Calculated properties

According to DFT-r2SCAN, SrAgAu10 (space group Pmmm) has a states at the Fermi level of 0.24 per eV per atom.
According to DFT-r2SCAN, Fe2Pt9Au (space group #123) has a states at the Fermi level of 0.72 per eV per atom.